Al_4 cluster on α-cristobalite SiO2(101) with 4.9 single silanols per nm², lowest form found, unreacted with the surface by rev-vdW-DF2 (remark: the same calculation in r2SCAN+rVV10 missed its lab check; may include a change of the surface itself; rests on an intact structure that is metastable against reacting with the surface) => E_(N−1) + E1 − EN (adsorbed clusters and isolated adatom) 1.54 eV
a 4-atom W cluster on TiN(111), with a full layer of O in the places of the next N, lowest form found, unreacted with the surface by RPBE (remark: the same calculation in r2SCAN+rVV10 missed its lab check; rests on an intact structure that is metastable against reacting with the surface; an idealized termination) => E_(N−1) + E1 − EN (adsorbed clusters and isolated adatom) 1.97 eV, E_2 + E_2 − EN (adsorbed clusters, N the total number of atoms) 3.72 eV